Calculated properties

1. TlYTe2 (R-3m): r2SCAN+rVV10 V/N 34.3 Å3/atom
2. BaRh2B2 (Fddd), (110) surface: r²SCAN workfunction 3.33 eV
3. Bi in Si(001) at +1.8% strain under Br at Δμ = −0.47 eV: r²SCAN surface energy γ 0.782 J/m², Δμ at which the surface clears -1.10 eV, average of the surface stress 0.0858 N/m, distance to the nearest boundary in the phase diagram 0.61 eV, segregation energy E_seg -2.07 eV
4. TlBi(PO4)2(0 0 1) (I-4): r2SCAN+rVV10 semilocal IP 7.73 eV, semilocal electron affinity χ = E_vac − EC 6.11 eV
5. LaRu2 (P63/mmc), (10-10) surface: GGA-PBE workfunction 2.59 eV
6. Sr2MnNbO6 (I4/m), neutral V_O defect: r²SCAN vacancy-induced change in total magnetic moment 0.24 μB
7. AlGaAs2 (thickness 1.15 um, dopant conc. 1E+15 cm-3): VASP (mBJ) voltage at breakdown 47.2 V, field strength for a hole impact ionisation rate of 10⁴ per cm 0.456 MV/cm
8. Ir3Sn/Ir(111) at +1.2% strain, 150 °C: RPBE lowest second-layer exchange energy 1.67 eV, energy of CO adsorption -1.47 eV